According to rev-vdW-DF2, Cl adatom on Al/Ru-terminated RuAl(110) has a shortest bond from adsorbate Cl to surface Al of 2.45 Å and a shortest bond from adsorbate Cl to surface Ru of 2.48 Å.